When Pd2TeSe3 (P21) is calculated with GGA-PBEsol, the volume is 20 Å³/atom.
We ran r²SCAN on ReCrO6 (P4/mmm) (remark: doubtful) and found that its volume is 12 Å³/atom.
When MgZn2O3 (P31m) is calculated with MACE-MPA-0 (machine-learned potential), the volume is 12 Å³/atom.
When B6N3As2P (P31m) is calculated with GGA-PBE, the volume is 10 Å³/atom.
We ran GGA-PBEsol on Ba3SrMg2P3Cl3 (Cm) and found that its volume is 31 Å³/atom.
We ran PET-OMat-S (machine-learned potential) on TiRuTe (F-43m) and found that its volume is 19 Å³/atom.
We ran PET-OMat-S (machine-learned potential) on TaNb7C2N2 (Pm) and found that its volume is 14 Å³/atom.
We ran PBE+D3(BJ) on TeSe (P2) and found that its volume is 28 Å³/atom.
We ran GGA-PBE on InAlO3 (Cm) and found that its volume is 12 Å³/atom.
When ordered Sn0.75Si0.25 (Fmm2) is calculated with MACE-MPA-0 (machine-learned potential), the volume is 33 Å³/atom.
We ran PET-OMAD-S (machine-learned potential) on SnSi2Ge3 (I-4m2) and found that its volume is 23 Å³/atom.
We ran GGA-PBEsol on In4GaSbAs4 (Imm2) and found that its volume is 28 Å³/atom.